First-principles data

| Formula | Space group | System | Functional | Remark | Defect formation enthalpy ΔH_f [eV] |
|---|---|---|---|---|---|
| GeSi3O8 | #10 | neutral vacant Si site (site 1 of 2), 48-atom supercell, referenced to the pure elements | TPSS | doubtful: it includes the strain energy of another functional's geometry | 14.46 |
| MgZn2O3 | #12 | neutral vacant O site (site 2 of 4), 24-atom supercell, referenced to the pure elements | WC | - | 5.15 |
| TaWTe4 | #187 | neutral vacant W site, 24-atom supercell, referenced to the pure elements | DFT-PBE | doubtful: it includes the strain energy of another functional's geometry | 2.04 |
| PbSnSTe | #160 | neutral antisite Te on the Sn sublattice, 28-atom supercell, referenced to the pure elements | DFT (LDA) | doubtful: it includes the strain energy of another functional's geometry | 1.50 |
| YRu2Si2 | #139 | neutral vacant Y site, 25-atom supercell, referenced to the pure elements | DFT-PBEsol | - | 5.28 |
| O3-NaScO2 | R-3m | neutral O vacancy, 28-atom cell, from the pure elements | rev-vdW-DF2 | doubtful: it includes the strain energy of another functional's geometry | 7.11 |
| WMo3Te8 | #44 | neutral vacant Mo site (site 1 of 2), 24-atom supercell, referenced to the pure elements | vdW-DF-cx | doubtful: it includes the strain energy of another functional's geometry | 2.82 |
| TiMo3S4Se4 | #25 | neutral vacant Se site (next to 1 Mo and 2 Ti), 24-atom supercell, referenced to the pure elements | r2SCAN+rVV10 | - | 1.79 |
| 2H-SiC | P63mc | neutral C-on-Si antisite, 48-atom cell, C-rich | PET-OMat-S (machine-learned potential) | - | 2.87 |
| ZrSSe | #74 | neutral vacant S site, 24-atom supercell, referenced to the pure elements | DFT-PBE | - | 2.75 |
| Sc2PBr3 | #123 | neutral vacant Br site (4-fold site), 24-atom supercell, referenced to the pure elements | MACE-MPA-0 (machine-learned potential) | - | 2.93 |
| PtSeTe | #156 | neutral antisite Te on the Se sublattice, 27-atom supercell, referenced to the pure elements | DFT (LDA) | doubtful: it includes the strain energy of another functional's geometry | 0.13 |
| SnSi3Ge4 | #160 | neutral vacant Ge site (site 1 of 4), 32-atom supercell, referenced to the pure elements | MACE-MPA-0 (machine-learned potential) | - | 2.16 |
| Bi3SbSTe5 | P1 | neutral Te vacancy (site 5 of 5), 30-atom cell, from the pure elements | r2SCAN+rVV10 | doubtful: it includes the strain energy of another functional's geometry | 1.44 |
| Cd2InGa3O8 | #166 | neutral antisite Cd on the Ga sublattice, 28-atom supercell, referenced to the pure elements | MACE-MPA-0 (machine-learned potential) | - | 3.43 |
| Sn2GeSiO8 | #35 | neutral vacant O site (site 2 of 4), 24-atom supercell, referenced to the pure elements | revTPSS | doubtful: it includes the strain energy of another functional's geometry | 4.04 |
| YGe2SbTe5 | #156 | neutral vacant Te site (next to 3 Ge and 3 Sb), 36-atom supercell, referenced to the pure elements | DFT (LDA) | doubtful: it includes the strain energy of another functional's geometry | 2.49 |
| CdHg4S5 | I-4m2 | neutral Cd interstitial, 30-atom cell, from the pure elements | DFT-PBEsol | - | 1.73 |
| Sc3InAl2N6 | #156 | neutral vacant Al site (site 2 of 2), 48-atom supercell, referenced to the pure elements | SevenNet-l3i5 (machine-learned potential) | - | 6.04 |
| Lu2NbVO8 | #82 | neutral interstitial Li, 24-atom supercell, referenced to the pure elements | LAK | doubtful: it includes the strain energy of another functional's geometry | -0.32 |
| In2AlP2As | P3m1 | neutral P-on-In antisite (next to 3 As and 1 P), 24-atom cell, from the pure elements | PBE+D3(BJ) | doubtful: it includes the strain energy of another functional's geometry | 1.85 |
| zinc germanium nitride | #166 | neutral vacant Ge site, 28-atom supercell, referenced to the pure elements | DFT (LDA) | doubtful: it includes the strain energy of another functional's geometry | 4.96 |
| W2MoN3 | P-6m2 | neutral B interstitial, 24-atom cell, from the pure elements | DFT (LDA) | - | 2.28 |
| TiTaSi4 | #38 | neutral vacant Si site (site 3 of 4), 30-atom supercell, referenced to the pure elements | DFT-PBEsol | - | 0.46 |